DFT results

At the a collision-limit estimate on ωB97M(2)//PBE0-D3(BJ) level, the gas-phase reaction Ga(NMe2)(OH)2 → Ga(OH)2 + NMe2 (remark: not checked against measurements) shows an upper limit of log10 k∞ (k∞ in s⁻¹) at 200 °C of -15.2, an upper limit of log10 k∞ (k∞ in s⁻¹) at 300 °C of -9.2 and an upper limit of log10 k∞ (k∞ in s⁻¹) at 400 °C of -5.1.
According to a collision-limit estimate on ωB97M(2)//PBE0-D3(BJ), the gas-phase reaction [ScEt3]2 → 2 ScEt3 (remark: not checked against measurements) has an upper limit of log10 k∞ (k∞ in s⁻¹) at 200 °C of -2.5, an upper limit of log10 k∞ (k∞ in s⁻¹) at 300 °C of 1.4 and an upper limit of log10 k∞ (k∞ in s⁻¹) at 400 °C of 4.1.
According to a collision-limit estimate on ωB97M(2)//PBE0-D3(BJ), the gas-phase reaction SnH2(NH3) → SnH2 + NH3 (remark: not checked against measurements) has an upper limit of log10 k∞ (k∞ in s⁻¹) at 200 °C of 7.3, an upper limit of log10 k∞ (k∞ in s⁻¹) at 300 °C of 8.9 and an upper limit of log10 k∞ (k∞ in s⁻¹) at 400 °C of 10.0.
According to a collision-limit estimate on PBE0-D3(BJ), the gas-phase reaction Ge(CF3)Cl3 → Ge(CF3)Cl2 + Cl (remark: not checked against measurements) has an upper limit of log10 k∞ (k∞ in s⁻¹) at 200 °C of -23.6, an upper limit of log10 k∞ (k∞ in s⁻¹) at 300 °C of -16.4 and an upper limit of log10 k∞ (k∞ in s⁻¹) at 400 °C of -11.3.
According to a collision-limit estimate on r²SCAN-D4//PBE0-D3(BJ), the gas-phase reaction HfF(OH)3 → HfF(OH)2 + OH (remark: not checked against measurements) has an upper limit of log10 k∞ (k∞ in s⁻¹) at 200 °C of -40.9, an upper limit of log10 k∞ (k∞ in s⁻¹) at 300 °C of -30.8 and an upper limit of log10 k∞ (k∞ in s⁻¹) at 400 °C of -23.8.
According to a collision-limit estimate on CCSD(T)//PBE0-D3(BJ), the gas-phase reaction AlCl(OiPr)2 → Al(OiPr)2 + Cl (remark: not checked against measurements) has an upper limit of log10 k∞ (k∞ in s⁻¹) at 200 °C of -37.2, an upper limit of log10 k∞ (k∞ in s⁻¹) at 300 °C of -27.7 and an upper limit of log10 k∞ (k∞ in s⁻¹) at 400 °C of -21.0.
According to a collision-limit estimate on r²SCAN-D4//PBE0-D3(BJ), the gas-phase reaction Mo(NMe2)5 → Mo(NMe2)4 + NMe2 (remark: not checked against measurements) has an upper limit of log10 k∞ (k∞ in s⁻¹) at 200 °C of 4.3, an upper limit of log10 k∞ (k∞ in s⁻¹) at 300 °C of 6.9 and an upper limit of log10 k∞ (k∞ in s⁻¹) at 400 °C of 8.8.
At the a collision-limit estimate on ωB97M(2)//PBE0-D3(BJ) level, the gas-phase reaction Cr(PF3)3 → Cr(PF3)2 + PF3 (remark: not checked against measurements; a ground state's spin is unsure) shows an upper limit of log10 k∞ (k∞ in s⁻¹) at 200 °C of 4.6, an upper limit of log10 k∞ (k∞ in s⁻¹) at 300 °C of 7.0 and an upper limit of log10 k∞ (k∞ in s⁻¹) at 400 °C of 8.7.
At the a collision-limit estimate on CCSD(T)//PBE0-D3(BJ) level, the gas-phase reaction Ni(CO)3(PEt3) → Ni(CO)3 + PEt3 (remark: not checked against measurements; the program warned about an electronic state) shows an upper limit of log10 k∞ (k∞ in s⁻¹) at 200 °C of 1.4, an upper limit of log10 k∞ (k∞ in s⁻¹) at 300 °C of 4.6 and an upper limit of log10 k∞ (k∞ in s⁻¹) at 400 °C of 6.8.
According to a collision-limit estimate on ωB97M-V//PBE0-D3(BJ), the gas-phase reaction P(NCO)3 → P(NCO)2 + NCO (remark: not checked against measurements) has an upper limit of log10 k∞ (k∞ in s⁻¹) at 200 °C of -20.2, an upper limit of log10 k∞ (k∞ in s⁻¹) at 300 °C of -13.4 and an upper limit of log10 k∞ (k∞ in s⁻¹) at 400 °C of -8.6.
At the a collision-limit estimate on PBE0-D3(BJ) level, the gas-phase reaction Zr(NMe2)3(NEtMe) → Zr(NMe2)3 + NEtMe (remark: not checked against measurements) shows an upper limit of log10 k∞ (k∞ in s⁻¹) at 200 °C of -19.2, an upper limit of log10 k∞ (k∞ in s⁻¹) at 300 °C of -12.4 and an upper limit of log10 k∞ (k∞ in s⁻¹) at 400 °C of -7.6.
According to a collision-limit estimate on PBE0-D3(BJ), the gas-phase reaction InH2(NCO) → InH2 + NCO (remark: not checked against measurements) has an upper limit of log10 k∞ (k∞ in s⁻¹) at 200 °C of -25.4, an upper limit of log10 k∞ (k∞ in s⁻¹) at 300 °C of -18.0 and an upper limit of log10 k∞ (k∞ in s⁻¹) at 400 °C of -12.7.
At the a collision-limit estimate on ωB97M(2)//PBE0-D3(BJ) level, the gas-phase reaction GaEt3(thf) → GaEt3 + THF (thf: tetrahydrofuran) (remark: not checked against measurements) shows an upper limit of log10 k∞ (k∞ in s⁻¹) at 200 °C of 11.7 and an upper limit of log10 k∞ (k∞ in s⁻¹) at 300 °C of 12.9.
According to a collision-limit estimate on ωB97M(2)//PBE0-D3(BJ), the gas-phase reaction RuCp(dmpd) → RuCp + dmpd (dmpd: 2,4-dimethylpentadienyl) (remark: not checked against measurements; far from the other functionals) has an upper limit of log10 k∞ (k∞ in s⁻¹) at 200 °C of -40.4, an upper limit of log10 k∞ (k∞ in s⁻¹) at 300 °C of -29.7 and an upper limit of log10 k∞ (k∞ in s⁻¹) at 400 °C of -22.2.
At the a collision-limit estimate on ωB97M(2)//PBE0-D3(BJ) level, the gas-phase reaction PMe2(NCO) → PMe2 + NCO (remark: not checked against measurements) shows an upper limit of log10 k∞ (k∞ in s⁻¹) at 200 °C of -23.9, an upper limit of log10 k∞ (k∞ in s⁻¹) at 300 °C of -16.5 and an upper limit of log10 k∞ (k∞ in s⁻¹) at 400 °C of -11.3.
According to a collision-limit estimate on r²SCAN-D4//PBE0-D3(BJ), the gas-phase reaction [AlHCl2]2 → 2 AlHCl2 (remark: not checked against measurements) has an upper limit of log10 k∞ (k∞ in s⁻¹) at 200 °C of 4.6, an upper limit of log10 k∞ (k∞ in s⁻¹) at 300 °C of 7.0 and an upper limit of log10 k∞ (k∞ in s⁻¹) at 400 °C of 8.7.
According to a collision-limit estimate on ωB97M(2)//PBE0-D3(BJ), the gas-phase reaction TiCl3(NCO) → TiCl3 + NCO (remark: not checked against measurements) has an upper limit of log10 k∞ (k∞ in s⁻¹) at 200 °C of -24.9, an upper limit of log10 k∞ (k∞ in s⁻¹) at 300 °C of -17.3 and an upper limit of log10 k∞ (k∞ in s⁻¹) at 400 °C of -12.0.
At the a collision-limit estimate on ωB97M-V//PBE0-D3(BJ) level, the gas-phase reaction SiMe3Cl → SiMe3 + Cl (remark: not checked against measurements) shows an upper limit of log10 k∞ (k∞ in s⁻¹) at 200 °C of -38.2, an upper limit of log10 k∞ (k∞ in s⁻¹) at 300 °C of -28.6 and an upper limit of log10 k∞ (k∞ in s⁻¹) at 400 °C of -21.8.
According to a collision-limit estimate on PBE0-D3(BJ), the gas-phase reaction Ta(CH2SiMe3)Cl4 → TaCl4 + CH2SiMe3 (remark: not checked against measurements) has an upper limit of log10 k∞ (k∞ in s⁻¹) at 200 °C of -6.0, an upper limit of log10 k∞ (k∞ in s⁻¹) at 300 °C of -1.3 and an upper limit of log10 k∞ (k∞ in s⁻¹) at 400 °C of 2.0.
At the a collision-limit estimate on PBE0-D3(BJ) level, the gas-phase reaction InMe(OMe)2 → InMe(OMe) + OMe (remark: not checked against measurements) shows an upper limit of log10 k∞ (k∞ in s⁻¹) at 200 °C of -12.1, an upper limit of log10 k∞ (k∞ in s⁻¹) at 300 °C of -6.7 and an upper limit of log10 k∞ (k∞ in s⁻¹) at 400 °C of -2.9.
According to a collision-limit estimate on CCSD(T)//PBE0-D3(BJ), the gas-phase reaction IrCp(CO)(PF3) → IrCp(CO) + PF3 (remark: not checked against measurements; a ground state's spin is unsure) has an upper limit of log10 k∞ (k∞ in s⁻¹) at 200 °C of -13.1, an upper limit of log10 k∞ (k∞ in s⁻¹) at 300 °C of -7.4 and an upper limit of log10 k∞ (k∞ in s⁻¹) at 400 °C of -3.4.
At the a collision-limit estimate on ωB97M(2)//PBE0-D3(BJ) level, the gas-phase reaction AlMe2(SMe) → AlMe2 + SMe (remark: not checked against measurements) shows an upper limit of log10 k∞ (k∞ in s⁻¹) at 200 °C of -25.0, an upper limit of log10 k∞ (k∞ in s⁻¹) at 300 °C of -17.6 and an upper limit of log10 k∞ (k∞ in s⁻¹) at 400 °C of -12.3.
At the a collision-limit estimate on ωB97M-V//PBE0-D3(BJ) level, the gas-phase reaction TaF4(NEtMe) → TaF4 + NEtMe (remark: not checked against measurements) shows an upper limit of log10 k∞ (k∞ in s⁻¹) at 200 °C of -19.2, an upper limit of log10 k∞ (k∞ in s⁻¹) at 300 °C of -12.4 and an upper limit of log10 k∞ (k∞ in s⁻¹) at 400 °C of -7.7.
At the a collision-limit estimate on ωB97M-V//PBE0-D3(BJ) level, the gas-phase reaction Ti(iBu)4 → Ti(iBu)3 + iBu (remark: not checked against measurements) shows an upper limit of log10 k∞ (k∞ in s⁻¹) at 200 °C of -6.4, an upper limit of log10 k∞ (k∞ in s⁻¹) at 300 °C of -1.6 and an upper limit of log10 k∞ (k∞ in s⁻¹) at 400 °C of 1.8.
According to a collision-limit estimate on r²SCAN-D4//PBE0-D3(BJ), the gas-phase reaction Rh(allyl)3 → Rh(allyl)2 + allyl (remark: not checked against measurements) has an upper limit of log10 k∞ (k∞ in s⁻¹) at 200 °C of -1.2, an upper limit of log10 k∞ (k∞ in s⁻¹) at 300 °C of 2.4 and an upper limit of log10 k∞ (k∞ in s⁻¹) at 400 °C of 5.0.
According to a collision-limit estimate on CCSD(T)//PBE0-D3(BJ), the gas-phase reaction GeF(OH)3 → Ge(OH)3 + F (remark: not checked against measurements) has an upper limit of log10 k∞ (k∞ in s⁻¹) at 200 °C of -42.9, an upper limit of log10 k∞ (k∞ in s⁻¹) at 300 °C of -32.4 and an upper limit of log10 k∞ (k∞ in s⁻¹) at 400 °C of -25.1.
According to a collision-limit estimate on ωB97M(2)//PBE0-D3(BJ), the gas-phase reaction [Cd(OiPr)2]2 → 2 Cd(OiPr)2 (remark: not checked against measurements) has an upper limit of log10 k∞ (k∞ in s⁻¹) at 200 °C of 1.7, an upper limit of log10 k∞ (k∞ in s⁻¹) at 300 °C of 4.9 and an upper limit of log10 k∞ (k∞ in s⁻¹) at 400 °C of 7.1.
At the a collision-limit estimate on CCSD(T)//PBE0-D3(BJ) level, the gas-phase reaction Hf(OMe)3(OSiMe3) → Hf(OMe)3 + OSiMe3 (remark: not checked against measurements) shows an upper limit of log10 k∞ (k∞ in s⁻¹) at 200 °C of -42.8, an upper limit of log10 k∞ (k∞ in s⁻¹) at 300 °C of -31.6 and an upper limit of log10 k∞ (k∞ in s⁻¹) at 400 °C of -23.6.
According to a collision-limit estimate on ωB97M(2)//PBE0-D3(BJ), the gas-phase reaction Si(OMe)3(SH) → Si(OMe)3 + SH (remark: not checked against measurements) has an upper limit of log10 k∞ (k∞ in s⁻¹) at 200 °C of -27.3, an upper limit of log10 k∞ (k∞ in s⁻¹) at 300 °C of -19.5 and an upper limit of log10 k∞ (k∞ in s⁻¹) at 400 °C of -14.0.
At the a collision-limit estimate on ωB97M-V//PBE0-D3(BJ) level, the gas-phase reaction ZnMeF → ZnMe + F (remark: not checked against measurements) shows an upper limit of log10 k∞ (k∞ in s⁻¹) at 200 °C of -42.2, an upper limit of log10 k∞ (k∞ in s⁻¹) at 300 °C of -31.9 and an upper limit of log10 k∞ (k∞ in s⁻¹) at 400 °C of -24.6.
According to a collision-limit estimate on PBE0-D3(BJ), the gas-phase reaction TiCl3(NHEt) → TiCl3 + NHEt (remark: not checked against measurements) has an upper limit of log10 k∞ (k∞ in s⁻¹) at 200 °C of -15.0, an upper limit of log10 k∞ (k∞ in s⁻¹) at 300 °C of -9.0 and an upper limit of log10 k∞ (k∞ in s⁻¹) at 400 °C of -4.9.
According to a collision-limit estimate on CCSD(T)//PBE0-D3(BJ), the gas-phase reaction [ScMe3]2 → 2 ScMe3 (remark: not checked against measurements) has an upper limit of log10 k∞ (k∞ in s⁻¹) at 200 °C of -5.7, an upper limit of log10 k∞ (k∞ in s⁻¹) at 300 °C of -1.1 and an upper limit of log10 k∞ (k∞ in s⁻¹) at 400 °C of 2.0.